Q: What does r2SCAN+rVV10 give for the (0001) Hf2SiSe2 surface in R-3m?
A: The surface energy is 0.19 J/m2.

Q: What does r2SCAN give for the (010) Fe15RuPt40 surface in P1?
A: The surface energy is 2.02 J/m2.

Q: What does r2SCAN+rVV10 give for the (102) Li2InAlTe4 surface in C2?
A: The surface energy is 0.48 J/m2.

Q: What does r2SCAN give for the (001) YAlC surface in Cmcm?
A: The surface energy is 1.26 J/m2.

Q: What does r2SCAN give for the (312) Rh2Si surface in I4/mcm?
A: The surface energy is 2.00 J/m2.

Task: estimate the r2SCAN result for the (20-21) hcp nickel surface in P63/mmc.
Answer: surface energy 2.24 J/m2
Measurements on Ni (Fm-3m) find a mean surface energy of 1.81 J/m² (solid-vapor, at the melting point).

Q: What does r2SCAN give for the (20-21) MgZn2P2 surface in P-3m1?
A: The surface energy is 0.66 J/m2.

Q: What does r2SCAN give for the (201) Zn2Sn2As3N surface in C2?
A: The surface energy is 0.71 J/m2.

Q: What does RPBE give for the (210) Pd3Se4 surface in Fd-3m?
A: The surface energy is 0.37 J/m2.

Q: What does r2SCAN give for the (211) Ag5Cd8 surface in I-43m?
A: The surface energy is 0.88 J/m2.

Q: What does r2SCAN+rVV10 give for the (11-20) SrRh3Zn2 surface in P6/mmm?
A: The surface energy is 1.77 J/m2.

Q: What does r2SCAN give for the (122) PdCu4 surface in P42/m?
A: The surface energy is 1.53 J/m2.

Task: estimate the r2SCAN result for the (211) Zr6CN2 surface in P42/mnm.
Answer: surface energy 2.23 J/m2

Task: estimate the PBEsol result for the (110) A15 Mo3Sn surface.
Answer: surface energy 2.52 J/m2

Task: estimate the r2SCAN+U result for the (211) surface of ZnFeCrO4 in Imma (remark: may be polar).
Answer: surface energy 1.59 J/m2

Task: estimate the r2SCAN result for the (221) Cu3Au-type PtCu3 surface.
Answer: surface energy 1.82 J/m2

Task: estimate the r2SCAN+rVV10 result for the (101) AgHg7In32Se24 surface in P1.
Answer: surface energy 0.44 J/m2

Task: estimate the r2SCAN result for the (213) AgCuZnGeTe4 surface in I-4.
Answer: surface energy 0.37 J/m2

Q: What does PBEsol give for the (041) facet of ThGe2 (thorium digermanide) in Cmmm?
A: The surface energy is 1.22 J/m2.

Q: What does r2SCAN+rVV10 give for the (110) AgZn2InS4 surface in I-4?
A: The surface energy is 0.95 J/m2.

Q: What does r2SCAN give for the (110) La3GaC surface in Pm-3m (remark: perhaps lowered by a distortion)?
A: The surface energy is 0.66 J/m2.

Q: What does r2SCAN+rVV10 give for the (010) Y2TeS2 surface in Immm?
A: The surface energy is 0.56 J/m2.

Task: estimate the r2SCAN+rVV10 result for the (100) surface of K2Cu2SnTe4 in Fmm2 (remark: may be polar).
Answer: surface energy 0.61 J/m2

Task: estimate the r2SCAN result for the (111) Cu5Ge2Se7 surface in C2.
Answer: surface energy 0.48 J/m2